We ran DFT-r2SCAN on the (11-20) facet of ScVO3 in R-3 and found that its surface energy is 1.52 J/m².

We ran DFT-r2SCAN on the (122) facet of ordered Cd0.5Zn0.5S in Pmn2_1 and found that its surface energy is 0.49 J/m².

We ran DFT-r2SCAN on the (0001) facet of rhombohedral BiAlO3 and found that its surface energy is 1.14 J/m².

When the (211) facet of ordered Rb0.75Li0.25O2 in I4/mmm is calculated with DFT-r2SCAN, the surface energy is 0.23 J/m².

We ran DFT-r2SCAN on the (110) surface of VN in I4/mmm and found that its surface energy is 1.21 J/m².

We ran DFT-r2SCAN on the (001) facet of LaCrCoSi2 in P4/nmm and found that its surface energy is 1.43 J/m².

We ran DFT-PBEsol on the (10-14) facet of Zr6MnRu3Al2O2 in R-3m and found that its surface energy is 2.18 J/m².

We ran DFT-r2SCAN on the (110) facet of CoZn in P4/mmm and found that its surface energy is 1.65 J/m².

We ran DFT-r2SCAN on the (111) facet of LiMn2Al in F-43m and found that its surface energy is 1.49 J/m².

We ran r2SCAN+rVV10 on the (110) facet of ordered K0.5Na0.5Mn2AsTe in Amm2 and found that its surface energy is 0.83 J/m².

When the (001) surface of Zn2SiO4 in P4122 is calculated with DFT-r2SCAN (remark: may be polar), the surface energy is 1.64 J/m².

We ran DFT-r2SCAN on the (100) facet of FrRb2As in Fm-3m (remark: may be polar) and found that its surface energy is 0.39 J/m².

We ran DFT-r2SCAN on the (001) facet of Ca2TiReO6 in P2_1/c and found that its surface energy is 1.47 J/m².

When the (211) surface of CdGa6GeAs8 in P-42m is calculated with DFT-r2SCAN, the surface energy is 0.78 J/m².

When the (110) facet of Zr4Sb3 in I-43d is calculated with DFT-r2SCAN, the surface energy is 1.29 J/m².

When the (111) surface of NiTh5N4 in Cmcm (no spin) is calculated with DFT-r2SCAN, the surface energy is 1.19 J/m².